Calculated properties

When O₁₀Sn₃Zn₂Zr [Cm] is calculated with SevenNet-0 (machine-learned potential), the arithmetic mean of the Voigt and Reuss shear moduli is 44.69 GPa, the modulus of elasticity (Hill average) is 120.9 GPa, the maximum zone-centre phonon frequency ω_max of the modelled cell is 687.5 cm-1, the Poisson's ratio ν_H in the Hill approximation is 0.352, the v_L (polycrystal) is 5.938 km/s and the polycrystalline transverse sound velocity is 2.834 km/s.

We ran DFT-PBEsol on InPSeZn [R3m] and found that its arithmetic mean of the Voigt and Reuss shear moduli is 29.35 GPa, its modulus of elasticity (Hill average) is 76.45 GPa, its elastic constant C11 is 111.1 GPa, its elastic constant C12 is 44.93 GPa, its elastic constant C13 is 37.64 GPa and its elastic constant C33 is 118.0 GPa.